{"formula": "bare In0.5Ga0.5As(110)", "case": "surface As atom (bonded to Ga and As, and to Cl of the adsorbate; 0.1 Å above the adsorbate-free surface's top heavy atom) beside reacted ClF3 (split into Cl (on As and In), F (on Ga), F (on In) and F (on Ga and In)), coverage 0.69 per nm²", "xc": "r²SCAN ΔSCF on r²SCAN+rVV10 geometries", "remark": "its lab check passed, but had no case like this; the alloy is an ordered stand-in; its calibration, in a metal, may not carry over; other products may be lower; less sure, as electrons probably drifted into a level that the hole pulls down", "As 3d5/2 core-level binding energy (CLBE, from the surface's pre-adsorption vacuum level, aligned to one measured peak) [eV]": 46.90}
{"formula": "bare (110) face of GaAs", "case": "surface As atom (bonded to 2 Ga, and to O of the adsorbate; 0.1 Å above the adsorbate-free surface's top heavy atom) beside reacted H2O2 (split into H2O (on Ga) and O (on As and Ga)), adsorbed at an areal density of 0.74/nm²", "xc": "r²SCAN ΔSCF on r²SCAN+rVV10 geometries", "remark": "its lab check passed, but had no case like this; its calibration, in a metal, may not carry over; other products may be lower", "As 3d5/2 core-level binding energy (CLBE, from the surface's pre-adsorption vacuum level, aligned to one measured peak) [eV]": 46.22}